DFT-PBEsol predicts that CoFe (Pm-3m) (in tension along [110], other stresses relaxed) has a d(Co–Fe) of the most stretched bond at tensile strain ε = 0% of 2.426 Å, a d(Co–Fe) of the most stretched bond at tensile strain ε = 1% of 2.438 Å, a d(Co–Fe) of the most stretched bond at tensile strain ε = 2.5% of 2.455 Å, a d(Co–Fe) of the most stretched bond at tensile strain ε = 5% of 2.486 Å, a d(Co–Fe) of the most stretched bond at tensile strain ε = 7.5% of 2.520 Å and a d(Co–Fe) of the most stretched bond at tensile strain ε = 10% of 2.555 Å.